PBEsol on rescaled r²SCAN geometries gives an extra O atom in amorphous Ti35Si22N43 (mean over cells, most stable site half filled in equilibrium with ideal triplet O2 gas) (remark: not checked against measurements; a most stable site has a host atom moved to another place, and a lower one may have been missed; a site's energy may be too low, if the glass itself settled; a cell of the glass isn't fully settled; a learned potential made the glass) a log₁₀ P (gas pressure P in bar) at 25 °C of -135.1, a log₁₀ P (gas pressure P in bar) at 100 °C of -106.0 and a log₁₀ P (gas pressure P in bar) at 400 °C of -54.6.